DFT results

When PtCo2RuAl4 [I4/mmm] is calculated with GGA-PBEsol (remark: doubtful: the cell and its end members may not have kept one structure), the ΔH_mix relative to PtCo3Al4 (P4/mmm) and PtRu3Al4 (P4/mmm) is -7.606 meV per atom.